Sc5Se8 (space group C2/m, No. 12) | r2SCAN+rVV10 | net moment: 0.0 μB per atom
ThAl2 (space group P6_3/mmc, No. 194) | r2SCAN+rVV10 | net moment: 0.0 μB per atom
Pt6CuGa (space group Fm-3m, No. 225) | r2SCAN meta-GGA | net moment: 0.0 μB per atom
UNi4Cu (space group F-43m, No. 216) | r2SCAN meta-GGA | net moment: 0.1 μB per atom
Gd3MoO7 (space group P212121) | r2SCAN+U | net moment: 0.0 μB per atom
Pt2CdSb (space group Pbcm, No. 57) | r2SCAN+rVV10 | net moment: 0.0 μB per atom
C15 LaMg2 | r2SCAN meta-GGA | net moment: 0.0 μB per atom
Th5Pd2 (space group C2/c, No. 15) | r2SCAN meta-GGA | net moment: 0.0 μB per atom
Cr4Sn3Ru(PO4)8 (space group Cm, No. 8) | HSE06 hybrid DFT (remark: the magnetic order is undecided) | net moment: 0.3 μB per atom
Ca8Y7Bi8ZrSe32 (space group C2/m, No. 12) | r2SCAN meta-GGA | net moment: 0.0 μB per atom
CeAl2Ge2 (space group P-3m1, No. 164) | r2SCAN+rVV10 (remark: the magnetic order is undecided) | net moment: 0.0 μB per atom
Ba2Pd3In5 (space group Ibam) | r2SCAN meta-GGA | net moment: 0.0 μB per atom